When BAs (space group F-43m) (under a constant hydrostatic pressure of 8 GPa, in tension along [111], other stresses relaxed, stress and strain counted from the hydrostatic state) is calculated with r²SCAN (remark: not checked against measurements), the tensile σ_ideal (first true-stress peak) is 37.2 GPa and the engineering strain at the peak of the tensile stress–strain curve is 17.5 %. We ran GGA-PBEsol on an ordered alloy formed by replacing 1 out of every 16 W atoms with Ru in W (space group Im-3m) (neutral W15Ru cell of symmetry Pm-3m, in tension along [100], other stresses relaxed) (remark: not checked against measurements; earlier instabilities weren't tested) and found that its tensile σ_ideal (first true-stress peak) is 25.9 GPa, its engineering strain at the peak of the tensile stress–strain curve is 12.5 % and its change in ideal tensile strength relative to the pure host is -13.3 %.